Computed values

[r2SCAN+rVV10] Hg2NiO6Te (R-3) (remark: not the ground state): maximum site-projected spin moment = 1.706 μB
[hybrid DFT (HSE06)] phenacite-type Ge3N4, rhodium replacing germanium (Rh(Ge)), site fraction 1/18 (remark: doubtful: differences from other cells or methods may come from unequal k-meshes, smearings or other settings): maximum site-projected spin moment = 0.444 μB
[PBEsol+SOC] (110)-oriented O7V2Y2 surface (C2/m), t_film = 5.3 Å: maximum site-projected spin moment = 0.903 μB, largest absolute orbital contribution to an atom's magnetic moment = 0.032 μB
[DFT (PBEsol)] Mg26MnSe27 (F-43m): maximum site-projected spin moment = 4.258 μB